Simulation summary

silver gold aluminum sulfide AgAuAl$_{2}$S$_{4}$ [I$\bar{4}$]; DFT-r2SCAN (remark: doubtful: the cell and its end members may not have kept one structure); energy relative to the composition-weighted average of AgAlS$_{2}$ and AuAlS$_{2}$ in their I$\bar{4}$2d forms -0.574 meV per atom